First-principles data

Compound & Space group & experiment & Method & Formation energy [eV/atom] \\
\hline
Mg$_{3}$ZnO$_{4}$ & Pm$\bar{3}$m & - & r²SCAN & -2.62 \\
CuPt-ordered InGaP$_{2}$ & R3m & - & r²SCAN & -0.41 \\
zinc-blende GaP & F-43m & formation enthalpy = -103.8 kJ/mol (from red phosphorus) & r²SCAN & -0.53 \\
TlPbBi$_{2}$ & P4/mmm & - & r²SCAN & 0.05 \\